First-principles data

PBEsol on HSE06 geometries gives a regular Si-Si bond with added O (charge 0; 1.5 Å into the Si from the interface; nearest its centre are O at 0.4 Å, Si at 1.5 Å and Si at 1.5 Å) in a stack of SiO₂ film on the Si(001) substrate in model 3 (remark: atoms' shifts narrowly missed their lab check; one small model of the interface) a defect-induced initial-state Si 2p binding-energy shift for one atom 3.7 Å from the defect center (higher-valued of 2 site types at that distance) of 0.17 eV, an initial-state contribution to the defect-induced Si 2p binding-energy shift of an atom 3.8 Å from the defect's center of 0.11 eV, an initial-state contribution to the defect-induced Si 2p binding-energy shift of an atom 3.9 Å from the defect's center of 0.11 eV, an initial-state contribution to the defect-induced Si 2p binding-energy shift of an atom 4.0 Å from the defect's center of 0.06 eV, an initial-state contribution to the defect-induced Si 2p binding-energy shift of an atom 4.1 Å from the defect's center of 0.13 eV and an initial-state contribution to the defect-induced O 1s binding-energy shift of an atom 4.5 Å from the defect's center of 0.00 eV.

PBEsol on HSE06 geometries gives a Ge vacancy (charge -2; 6.3 Å into the Si0.75Ge0.25 from the interface; nearest its centre are Si at 1.3 Å, Si at 2.1 Å and Ge at 2.1 Å) in a stack of SiO₂/Si₀.₇₅Ge₀.₂₅(001) system with the in-plane lattice parameter fixed to that of Si (remark: atoms' shifts narrowly missed their lab check; one small model of the interface; the alloy is an ordered stand-in) a defect-induced chemical shift of the silicon 2p binding energy (initial state, one atom, lower-valued of 2 environments at 3.6 Å from the defect centre) of -0.43 eV, a defect-induced initial-state Si 2p binding-energy shift for one atom 3.6 Å from the defect center (higher-valued of 2 site types at that distance) of -0.33 eV, a defect-induced initial-state Si 2p binding-energy shift for one atom 3.7 Å from the defect center (3rd highest value among 3 site types at that distance) of -0.65 eV, a defect-induced chemical shift of the silicon 2p binding energy (initial state, one atom, 2nd highest value among 3 environments at 3.7 Å from the defect centre) of -0.37 eV, an initial-state Si 2p core-level shift (CLS) in binding energy due to the defect for a single atom at 3.7 Å from its centre (highest in value of 3 inequivalent sites there) of -0.30 eV and an initial-state contribution to the defect-induced Si 2p binding-energy shift of an atom 3.8 Å from the defect's center of -0.68 eV.

PBEsol on HSE06 geometries gives an O vacancy with added 2 F (charge 0; 5.3 Å into the amorphous SiO2 from the interface; nearest its centre are O at 1.4 Å, Si at 1.9 Å and O at 2.0 Å) in a stack of amorphous SiO2 on amorphous InGaZnO4 (model 2) (remark: atoms' shifts narrowly missed their lab check; one small model of the interface) an initial-state contribution to the defect-induced Si 2p binding-energy shift of an atom 6.6 Å from the defect's center of -0.16 eV.

PBEsol on HSE06 geometries gives a Si dangling bond (backed by three Si, a model of the Pb1 centre) with added O (charge -1; 0.2 Å into the Si from the interface; nearest its centre are O at 0.8 Å, Si at 0.8 Å and Si at 2.4 Å) in a stack of Si4O5N2 on Si(001) (remark: atoms' shifts narrowly missed their lab check; one small model of the interface) an initial-state contribution to the defect-induced Si 2p binding-energy shift of an atom 0.8 Å from the defect's center of -0.03 eV, an initial-state contribution to the defect-induced Si 2p binding-energy shift of an atom 2.4 Å from the defect's center of -0.37 eV, an initial-state contribution to the defect-induced O 1s binding-energy shift of an atom 2.5 Å from the defect's center of -0.88 eV, an initial-state contribution to the defect-induced Si 2p binding-energy shift of an atom 2.7 Å from the defect's center of -0.32 eV, a mean initial-state Si 2p core-electron binding energy shift (ΔCEBE) induced by the defect on 2 atoms lying 2.8 Å from its centre of -0.40 eV and an initial-state contribution to the defect-induced N 1s binding-energy shift of an atom 3.0 Å from the defect's center of -0.93 eV.

PBEsol on HSE06 geometries predicts that a C dangling bond (backed by three Si, a C adatom over a second-layer C) with N in place of the C (charge +2; 0.1 Å into the 4H-SiC from the interface at the Si face (0001) of 4H-SiC; nearest its centre are N at 0.0 Å, C at 1.6 Å and Si at 1.9 Å) in a stack of SiO₂ on the (0001) and (000-1) surfaces of 4H-SiC (remark: atoms' shifts narrowly missed their lab check; one small model of the interface) has a mean initial-state Si 2p core-electron binding energy shift (ΔCEBE) induced by the defect on 2 atoms lying 3.6 Å from its centre of 1.00 eV, an initial-state contribution to the defect-induced O 1s binding-energy shift of an atom 3.7 Å from the defect's center of 0.86 eV and an initial-state contribution to the defect-induced Si 2p binding-energy shift of an atom 3.7 Å from the defect's center of 0.96 eV.

PBEsol on HSE06 geometries gives an N vacancy (charge +1; 4.0 Å into the amorphous Si3N4 from the interface at the N face (000-1) of GaN; nearest its centre are Si at 1.3 Å, N at 2.1 Å and Si at 2.1 Å) in a stack of GaN capped with Si₃N₄ on its polar surfaces (remark: atoms' shifts narrowly missed their lab check; one small model of the interface) an initial-state contribution to the defect-induced Si 2p binding-energy shift of an atom 1.3 Å from the defect's center of 1.02 eV, an initial-state contribution to the defect-induced N 1s binding-energy shift of an atom 2.1 Å from the defect's center of 2.09 eV, an initial-state contribution to the defect-induced Si 2p binding-energy shift of an atom 2.1 Å from the defect's center of 0.25 eV, an initial-state contribution to the defect-induced N 1s binding-energy shift of an atom 2.3 Å from the defect's center of 1.04 eV, an initial-state contribution to the defect-induced Si 2p binding-energy shift of an atom 2.4 Å from the defect's center of 0.53 eV and an initial-state contribution to the defect-induced N 1s binding-energy shift of an atom 2.6 Å from the defect's center of 0.45 eV.

PBEsol on HSE06 geometries gives a Si dangling bond (backed by two Si and one O) (charge 0; spin moment 1 μB; 0.5 Å into the Si from the Si/SiO2 interface at the channel's lower face; nearest its centre are Si at 0.0 Å, O at 1.6 Å and Si at 2.3 Å) in a stack of Si(001)/SiO₂/Hf₀.₅Zr₀.₅O₂ stack (remark: atoms' shifts narrowly missed their lab check; one small model of the interface) an initial-state contribution to the defect-induced Si 2p binding-energy shift of an atom 0.0 Å from the defect's center of 0.11 eV, an initial-state contribution to the defect-induced O 1s binding-energy shift of an atom 1.6 Å from the defect's center of 0.09 eV, a mean initial-state Si 2p core-electron binding energy shift (ΔCEBE) induced by the defect on 2 atoms lying 2.3 Å from its centre of 0.06 eV, an initial-state contribution to the defect-induced Si 2p binding-energy shift of an atom 3.2 Å from the defect's center of 0.03 eV, an initial-state contribution to the defect-induced Si 2p binding-energy shift of an atom 3.6 Å from the defect's center of 0.02 eV and an initial-state contribution to the defect-induced Si 2p binding-energy shift of an atom 3.7 Å from the defect's center of 0.00 eV.

PBEsol on r2SCAN geometries predicts that an O vacancy (2.0 Å into the amorphous SiO2 from the electrode's outer plane; nearest its centre are Si at 1.1 Å, Ti at 1.9 Å and O at 2.2 Å) in a stack of a-HfO₂/a-SiO₂ between TiN(001) electrodes with 1.7 extra O atoms per nm² (remark: atoms' shifts narrowly missed their lab check; one small model of the interface; the stack has a lower, rebuilt form) has an initial-state contribution to the defect-induced Si 2p binding-energy shift of an atom 1.1 Å from the defect's center of -0.72 eV, an initial-state contribution to the defect-induced Ti 2p binding-energy shift of an atom 1.9 Å from the defect's center of -0.36 eV, an initial-state contribution to the defect-induced O 1s binding-energy shift of an atom 2.2 Å from the defect's center of -0.50 eV, a mean initial-state O 1s core-electron binding energy shift (ΔCEBE) induced by the defect on 2 atoms lying 2.4 Å from its centre of -0.48 eV, an initial-state contribution to the defect-induced N 1s binding-energy shift of an atom 2.8 Å from the defect's center of 0.08 eV and an initial-state contribution to the defect-induced N 1s binding-energy shift of an atom 2.9 Å from the defect's center of 0.10 eV.

PBEsol on HSE06 geometries gives a Si dangling bond (backed by two Si and one Ge) with added F (charge 0; 0.2 Å into the amorphous SiO2 from the Si0.5Ge0.5/SiO2 interface at the channel's upper face; nearest its centre are F at 0.8 Å, Si at 0.8 Å and Si at 2.8 Å) in a stack of HfO₂/SiO₂/Si₀.₅Ge₀.₅(001) (channel strained to Si) (remark: atoms' shifts narrowly missed their lab check; one small model of the interface; the alloy is an ordered stand-in) an initial-state contribution to the defect-induced Si 2p binding-energy shift of an atom 0.8 Å from the defect's center of 0.80 eV, a mean initial-state Si 2p core-electron binding energy shift (ΔCEBE) induced by the defect on 2 atoms lying 2.8 Å from its centre of -0.03 eV, an initial-state contribution to the defect-induced Ge 2p binding-energy shift of an atom 2.8 Å from the defect's center of -0.01 eV, an initial-state contribution to the defect-induced O 1s binding-energy shift of an atom 3.4 Å from the defect's center of 0.01 eV, an initial-state contribution to the defect-induced Si 2p binding-energy shift of an atom 3.8 Å from the defect's center of 0.03 eV and an initial-state contribution to the defect-induced O 1s binding-energy shift of an atom 3.9 Å from the defect's center of -0.02 eV.

PBEsol on HSE06 geometries gives an N vacancy (charge +1; 3.6 Å into the amorphous Si3N4 from the interface; nearest its centre are Si at 1.2 Å, Si at 1.4 Å and N at 2.1 Å) in a stack of Si3N4 on Si(111) (remark: atoms' shifts narrowly missed their lab check; one small model of the interface; atoms move off their sites) an initial-state contribution to the defect-induced Si 2p binding-energy shift of an atom 1.2 Å from the defect's center of 0.39 eV, an initial-state contribution to the defect-induced Si 2p binding-energy shift of an atom 1.4 Å from the defect's center of 0.36 eV, an initial-state contribution to the defect-induced N 1s binding-energy shift of an atom 2.1 Å from the defect's center of -0.01 eV, an initial-state contribution to the defect-induced N 1s binding-energy shift of an atom 2.5 Å from the defect's center of 0.30 eV, a defect-induced initial-state N 1s binding-energy shift for one atom 2.6 Å from the defect center (3rd highest value among 3 site types at that distance) of -0.56 eV and a defect-induced chemical shift of the nitrogen 1s binding energy (initial state, one atom, 2nd highest value among 3 environments at 2.6 Å from the defect centre) of -0.01 eV.

PBEsol on HSE06 geometries predicts that an O vacancy with added 2 H (charge 0; 0.2 Å into the Si from the interface; nearest its centre are Si at 1.0 Å, H at 1.4 Å and O at 1.4 Å) in a stack of Al2O3 on Si(001) (remark: atoms' shifts narrowly missed their lab check; one small model of the interface; includes a wider rearrangement of the stack) has an initial-state contribution to the defect-induced Si 2p binding-energy shift of an atom 1.0 Å from the defect's center of -0.41 eV, an initial-state contribution to the defect-induced O 1s binding-energy shift of an atom 1.4 Å from the defect's center of 1.04 eV, an initial-state contribution to the defect-induced Si 2p binding-energy shift of an atom 2.5 Å from the defect's center of 0.09 eV, an initial-state contribution to the defect-induced Al 2p binding-energy shift of an atom 2.6 Å from the defect's center of 0.10 eV, a defect-induced chemical shift of the silicon 2p binding energy (initial state, one atom, lower-valued of 2 environments at 2.7 Å from the defect centre) of -1.04 eV and a defect-induced initial-state Si 2p binding-energy shift for one atom 2.7 Å from the defect center (higher-valued of 2 site types at that distance) of -0.02 eV.

PBEsol on HSE06 geometries predicts that a Si vacancy (charge -2; 2.0 Å into the Si from the interface; nearest its centre are Si at 1.0 Å, Si at 2.1 Å and Si at 2.1 Å) in a stack of pseudomorphic Si0.5Ge0.5 on Si(001) (remark: atoms' shifts narrowly missed their lab check; one small model of the interface) has an initial-state contribution to the defect-induced Si 2p binding-energy shift of an atom 3.5 Å from the defect's center of -0.55 eV, an initial-state contribution to the defect-induced Si 2p binding-energy shift of an atom 3.6 Å from the defect's center of -0.25 eV, a mean initial-state Si 2p core-electron binding energy shift (ΔCEBE) induced by the defect on 2 atoms lying 3.7 Å from its centre of -0.27 eV, an initial-state contribution to the defect-induced Si 2p binding-energy shift of an atom 3.8 Å from the defect's center of -0.47 eV, a mean initial-state Si 2p core-electron binding energy shift (ΔCEBE) induced by the defect on 5 atoms lying 3.9 Å from its centre of -0.52 eV and an initial-state contribution to the defect-induced Si 2p binding-energy shift of an atom 4.4 Å from the defect's center of -0.36 eV.

PBEsol on HSE06 geometries gives an O vacancy (charge 0; 0.2 Å into the Si0.5Ge0.5 from the interface; nearest its centre are Si at 1.4 Å, Si at 1.4 Å and O at 2.5 Å) in a stack of SiO₂/Si₀.₅Ge₀.₅(001) system with the in-plane lattice parameter fixed to that of Si (remark: atoms' shifts narrowly missed their lab check; one small model of the interface; the alloy is an ordered stand-in) an initial-state contribution to the defect-induced Si 2p binding-energy shift of an atom 4.1 Å from the defect's center of 0.06 eV.